## Ti3NbCoAl5 (P4mm), -2% uniaxial strain along [001]
r2SCAN-L results
N(E) within ~0.2 eV of EF: 0.750 states/eV per atom

## ZrTi₂WC₄ (C2/m, #12)
hybrid DFT (HSE06) results
N(E) within ~0.2 eV of EF: 0.238 states/eV per atom

## GdNiSi (I4₁md, #109)
DFT (r2SCAN) results
N(E) within ~0.2 eV of EF: 0.672 states/eV per atom
spin polarization around the Fermi energy: 9.87 %
maximum spin magnetic moment on a single atom: 6.843 μ_B

## Sc₅SeO₄ (R3̄m, #166)
optB88-vdW results
N(E) within ~0.2 eV of EF: 0.511 states/eV per atom

## Cu₃Bi (I4/mmm, #139)
DFT (r2SCAN) results
N(E) within ~0.2 eV of EF: 0.325 states/eV per atom
mean Fermi speed: 9.011 10⁵ m/s
energy difference ΔE with respect to the P63/mmc phase: 111.2 meV atom⁻¹

## Pd₃Sn (Fm3̄m, #225)
DFT (LDA) results
N(E) within ~0.2 eV of EF: 0.411 states/eV per atom
mean Fermi speed: 8.463 10⁵ m/s

## CrB-type manganese monoboride, -0.8% (010) biaxial strain
HISS results
N(E) within ~0.2 eV of EF: 0.226 states/eV per atom
spin polarization around the Fermi energy: -12.53 %
maximum spin magnetic moment on a single atom: 2.843 μ_B

## Ta₂MoTe₆ (C2/m, #12)
r2SCAN+rVV10 results
remark: doubtful
N(E) within ~0.2 eV of EF: 0.281 states/eV per atom